Within r2SCAN+rVV10, Hf(MeCp)2Me(OMe) adsorbed on amorphous SiO2 with 4.1 OH per nm² (0.69 intact molecules per nm²) (remark: this method missed its lab check; one small patch, and a learned potential made the glass; the surface is metastable, as it has a lower form) is found to have an adsorption energy E_ads (negative = exothermic) of -1.51 eV.